r2SCAN gives the complex formed by an O monovacancy and substitutional Zr on the Hf site in m-hafnium(IV) oxide (4-coordinate O site, mean O–Hf bond length 2.20 Å, spin-only moments 0 μB (charge 0) and 1 μB (charge -1)) a generalized coordinate change ΔQ, charge states 0/-1 of 1.92 amu^½ Å and a peak atomic displacement for the 0/-1 charge-state pair of 0.11 Å.